First-principles data

Calculations on tetragonal K2MnCl4Br2 (space group I4/mmm) with r2SCAN+rVV10 yield an average electron effective mass of 0.75 m₀. With TASK, we obtain for C substituting for P (4-fold site) in RbZn4P3 (space group R-3m) (1 in 12) (remark: doubtful) a total magnetic moment per cell of 0.487 μ_B and a maximum atom-resolved spin moment of 0.041 μ_B. With TM, we obtain for the point defect Vac_Al× (site 4 of 6) in triclinic Re4Al11 (space group P-1) (30-atom host supercell, Re-rich regime) (remark: doubtful: it includes the strain energy of another functional's geometry) a formation enthalpy of 2.44 eV. Calculations on the point defect Ta_Zr in hexagonal Hf6Zr2Mn (space group P-62m) (1 out of 6) with MACE-MPA-0 (machine-learned potential) yield a substitutional energy of 0.04 eV. Calculations on the point defect Vac_Zn× in hexagonal Zr2ZnN (space group P63/mmc) (pure-element reservoirs, 32-atom supercell) with PET-MAD-S 1.6 (machine-learned potential) yield a formation enthalpy of 1.76 eV. Calculations on tetragonal BaCuO2 (barium cuprate) (space group P4/mmm) with PBEsol+DMFT yield a maximum long-time d-shell magnetic moment in the paramagnetic phase of 0.098 μ_B, a largest instantaneous d-shell magnetic moment of 0.674 μ_B and a quasiparticle mass enhancement of 1.224. With DFT-LDA, we obtain for cubic In6Ga2PtO8 (space group Fm-3m) a mean atomic volume of 14.3 Å^3/atom. Calculations on the (010) facet of orthorhombic Pt5In2 (space group Cccm) (12.2 Å thick layer) with r²SCAN yield a surface formation energy of 1.74 J m-2. Calculations on the point defect Sb_Sn in monoclinic Mg2Sn2GeO8 (space group C2/m) (1 out of 4) with r2SCAN+D3(BJ)-ATM yield a substitutional energy of 2.27 eV. With r²SCAN, we obtain for the (100) surface of Sc2ZrAl5 (space group I4/mmm) (10.2 Å film) a surface formation energy of 1.40 J m-2. With r²SCAN, we obtain for a (10-10) film of InBiO2 (about 9 Å thick (on the ordered crystal's own axes), with Au for the outermost Bi) a work function φ of 4.16 eV. With HSE06+D3(BJ), we obtain for Sn3GeSSe7 (space group Cm) a theoretical largest gap near E_F of 0.953 eV and a theoretical gap between the highest occupied and lowest unoccupied levels of 0.953 eV. With GAM, we obtain for the point defect Se_P in orthorhombic BaInP (space group Pnma) (1 out of 8) (remark: doubtful: it includes the strain energy of another functional's geometry) a substitutional energy of -0.80 eV. Calculations on hexagonal Pd3Ni3GeSi2 (space group P-62m) with PET-OMat-S (machine-learned potential) yield a formation enthalpy of -0.54 eV atom⁻¹. Calculations on the point defect Na_i× in rhombohedral NaRuBi2O6 (space group R3) (pure-element reservoirs, 30-atom supercell) with GGA-PBEsol yield a formation enthalpy of -0.28 eV. With r²SCAN, we obtain for the (110) facet of tetragonal Mg4AgGa5 (space group P4/mmm) (8.5 Å thick layer) a mean nearest-neighbour (NN) spacing of 2.852 Å, a film thickness t from the outermost nuclear positions of 6.840 Å and a minimum atomic pair distance r_min of 2.794 Å.